First-principles data

We ran rev-vdW-DF2 on cubic SrAu4Sn in F-43m, no. 216 and found that its theoretical gap between filled and empty levels is 0.000 eV.
When Sb replacing Ge (SbGe) in tetragonal Ag2CdGeTe4 in I-42m, no. 121 (substitution level 1/4) is calculated with HSE, the theoretical gap between filled and empty levels is 0.000 eV.
We ran HSE on a neutral Sb-site vacancy (VSb) (site 1 of 3) in triclinic InGa6As4Sb3 in P1, no. 1 (periodic cell with 28 atoms) and found that its theoretical gap between filled and empty levels is 0.000 eV.
We ran HSE on Cd replacing In (CdIn) (next to 4 As) in tetragonal In5NAs4 in I-4, no. 82 (substitution level 1/20) and found that its theoretical gap between filled and empty levels is 0.000 eV.
We ran HSE on In4Al3As4Sb3 in R3m and found that its theoretical gap between filled and empty levels is 0.051 eV.
When a neutral interstitial F atom (F_{i}) in hexagonal In3PAs2 in P6_3mc, no. 186 (periodic cell with 36 atoms) is calculated with rMS-RPBEl, the theoretical gap between filled and empty levels is 0.000 eV.
We ran CAM-B3LYP on Cr substituting for Ge in chalcopyrite CdGeAs2 in I-42d (25% Cr) (remark: doubtful: the run may have ended in a false, metastable or unconverged electronic or spin state) and found that its theoretical gap between filled and empty levels is 0.000 eV.
When Sb substituting for Sn in Si4Ge3Sn in C2 (1 in 6) is calculated with r²SCAN, the theoretical gap between filled and empty levels is 0.000 eV.
We ran GGA-PBEsol on Cd2HgSeTe2 in P3m1 and found that its theoretical gap between filled and empty levels is 0.000 eV.
When Ag replacing Cd (AgCd) in tetragonal CdGeN2 (cadmium germanium nitride) in I-42d, no. 122 (10% Ag doping) is calculated with HSE, the theoretical gap between filled and empty levels is 1.048 eV, the net spin moment of the cell is 1 μB and the largest spin moment on one atom is 0.316 μB.
We ran HISS on Br substituting for O (site 1 of 3) in Ag2BiO3 in Pnn2 (1 in 12) and found that its theoretical gap between filled and empty levels is 1.152 eV, its net spin moment of the cell is 1 μB and its largest spin moment on one atom is 0.195 μB.
When Zr replacing Tl (ZrTl) in rhombohedral PbTl2OsO6 in R-3, no. 148 (substitution level 1/6) is calculated with GGA-PBEsol (remark: doubtful: the moment doesn't fit the electron count, so bands are partly filled on this k-mesh), the theoretical gap between filled and empty levels is 0.000 eV.
We ran HSE on P replacing Se (PSe) in trigonal ordered WSe0.5Te1.5 in P-3m1, no. 164 (substitution level 1/8) and found that its theoretical gap between filled and empty levels is 0.000 eV.
When Bi replacing Se (BiSe) (site 1 of 4) in trigonal Ti2Sn3S6Se4 in P3m1, no. 156 (substitution level 1/12) is calculated with MS0, the theoretical gap between filled and empty levels is 0.000 eV.
When O replacing N (ON) in orthorhombic GaAlNP in Pmc2_1, no. 26 (substitution level 1/8) is calculated with GGA-PBEsol, the theoretical gap between filled and empty levels is 0.000 eV.
We ran DD-RSH-CAM on a neutral O vacancy (site 3 of 3) in KH3Cu2P2O8F2 in C2/m (36-atom cell) and found that its theoretical gap between filled and empty levels is 6.924 eV, its net spin moment of the cell is 4 μB and its largest spin moment on one atom is 0.905 μB.